Task: estimate the optB86b-vdW result for ordered Cd0.25Hg0.75O in Pm (biaxial ε_∥ = -1%, (010) plane).
Answer: computed band gap 0.49 eV

Task: estimate the LDA result for Zn3AgKS4 in Cm.
Answer: formation energy -0.81 eV/atom

Measurements on HfO2 (phase not stated) at ambient pressure find a band gap of 5.68 eV (approximate value).
Task: estimate the r2SCAN-L result for anatase HfO2 (under 12 GPa pressure).
Answer: computed band gap 4.71 eV

Q: What does PET-OMat-S (machine-learned potential) give for GaAg3La in Cm (remark: without LO-TO splitting)?
A: The highest zone-center phonon is 203 cm-1.

Q: What does PBEsol give for AlScIn2O6 in R-3?
A: The electron effective mass is 0.33 m_e.

Task: estimate the PET-MAD-S 1.6 (machine-learned potential) result for Y2Rh4AlGa3 in Amm2.
Answer: volume 17.6 Å³/atom

Q: What does r2SCAN+SOC give for NbMo2TiC4 in Pmm2?
A: The formation energy is -0.43 eV/atom.

Q: What does PBEsol give for AgPtZn2 in P4/mmm?
A: The resistivity times mean free path, ρλ (in the basal plane) is 13.73 10⁻¹⁶ Ω m², the resistivity times mean free path, ρλ (along c) is 9.074 10⁻¹⁶ Ω m², the Poisson's ratio (Hill average) is 0.344, the longitudinal speed of sound in a polycrystal is 4.138 km/s, the transverse speed of sound in a polycrystal is 2.017 km/s and the elastic Debye temperature is 275.8 K.

Task: estimate the HSE06 result for Ga3CoY2 in Cm.
Answer: density of states within about 0.2 eV of the Fermi level 0.511 states/eV per atom

Q: What does PBEsol give for SnZnCu2Se2S2 in Pmn2_1?
A: The transverse speed of sound in a polycrystal is 2.280 km/s and the elastic Debye temperature is 276.1 K.

Task: estimate the r²SCAN result for ScMo5 in C2/m (at 3 GPa).
Answer: lowest optical phonon at the zone centre (negative if imaginary) 148.0 cm⁻¹

Q: What does PBEsol+SOC give for CsK2Ag3C6 in C2/m (remark: doubtful: it includes the strain energy of another functional's geometry)?
A: The energy of mixing from CsAgC2 and KAgC2 in the P4/mmm structure is 12.56 meV/atom.

Q: What does rev-vdW-DF2 give for MoW2C2Si in Cm?
A: The density of states within about 0.2 eV of the Fermi level is 0.253 states/eV per atom.

Task: estimate the HSE06 result for PdF4 in Fdd2 (biaxial ε_∥ = +1.6%, (001) plane).
Answer: computed smallest direct gap 2.954 eV

Q: What does BEEF-vdW give for RhMgCsCl6 in P312?
A: The lowest optical phonon at the zone centre (negative if imaginary) is 41.99 cm⁻¹.

Task: estimate the PBEsol+SOC result for ordered NiZr0.5Ti0.5O3 in R3.
Answer: largest spin moment on one atom 1.531 μB and largest orbital moment on one atom, in size 0.152 μB

Task: estimate the PBEsol result for YVIr2Al in I-4m2.
Answer: lowest optical phonon at the zone centre (negative if imaginary) 109.7 cm⁻¹

Task: estimate the PBEsol result for AuZr2C in P6_3/mmc.
Answer: bulk modulus 159 GPa

Q: What does PBEsol give for Rb2ZnSe2 in Ibam?
A: The elastic Debye temperature is 161.4 K.

Task: estimate the PET-MAD-S 1.6 (machine-learned potential) result for L12 TaIr3 in Pm-3m (at 6 GPa).
Answer: lowest optical phonon at the zone centre (negative if imaginary) 142.7 cm⁻¹

Q: What does PET-OMat-S (machine-learned potential) give for GaIn3NAs3 in P3m1?
A: The shear modulus (Hill average) is 26.96 GPa, the Young's modulus (Hill average) is 70.07 GPa, the elastic constant C11 is 91.97 GPa, the elastic constant C12 is 40.96 GPa, the elastic constant C13 is 35.26 GPa and the elastic constant C33 is 119.2 GPa.

Task: estimate the PBEsol result for Cu6Mg2B in Fm-3m.
Answer: density of states within about 0.2 eV of the Fermi level 0.260 states/eV per atom

Q: What does MACE-MPA-0 (machine-learned potential) give for InHg2CuTeS3 in P1?
A: The shear modulus (Hill average) is 15.61 GPa, the Young's modulus (Hill average) is 42.06 GPa, the Poisson's ratio (Hill average) is 0.347, the longitudinal speed of sound in a polycrystal is 3.268 km/s, the transverse speed of sound in a polycrystal is 1.580 km/s and the elastic Debye temperature is 176.9 K.

Task: estimate the HSE06 result for Al2GaNP2 in P3m1 (biaxial ε_∥ = -1%, (0001) plane) (remark: doubtful: the cell may not be fully relaxed).
Answer: lattice constant c 9.050 Å and strain normal to the (0001) plane 0.510 %